Calculated properties

* NaInMo₂O₈ in P1̄: r2SCAN elastic modulus c11 123 GPa, elastic modulus c12 24.3 GPa, elastic modulus c13 28.4 GPa, elastic modulus c22 115 GPa, elastic modulus c23 13.9 GPa, elastic modulus c33 33.3 GPa
* Y3Mg3Pt2Au in P-62m: r2SCAN 4d-projected electron count per Y site in the occupied bands 2.2, DOS-weighted average of E − E_F over occupied Y 4d states -2.32 eV, 5d-projected electron count per Pt site in the occupied bands 9.1, DOS-weighted average of E − E_F over occupied Pt 5d states -3.51 eV, 5d-projected electron count per Au site in the occupied bands 9.7, DOS-weighted average of E − E_F over occupied Au 5d states -5.37 eV